Computed values

r²SCAN on r²SCAN+rVV10 geometries run on hydroxylated monoclinic HfO2(-111), with 2.3 terminal OH and 2.3 bridging OH per nm², F atom (bonded to Cl, and to Hf of the surface) of intact adsorbed ClF3, coverage 0.76 per nm² (remark: partly dissociated, with a bond stretched by over 18%; at best metastable, as a reacted form is lower; less sure, as electrons probably drifted into a level that the hole pulls down) finished: Bader charge on F in the core-hole state, including the charge of the hole = 0.05 e, Bader electrons gained by the adsorbate upon core-hole creation (overestimates the charge transfer) = 0.40
r²SCAN on r²SCAN+rVV10 geometries run on amorphous Al2O3 with 7.2 F per nm², surface F atom (bonded to Al; accepting an H bond from Br; 0.4 Å above the adsorbate-free surface's top heavy atom) beside intact adsorbed HBr, coverage 0.90 per nm² (remark: one small patch, and a learned potential made the glass; the surface is metastable, as it has a lower form; a bond of the surface opens) finished: F Bader charge (ground state) = -0.82 e, Bader charge on F in the core-hole state, including the charge of the hole = -0.01 e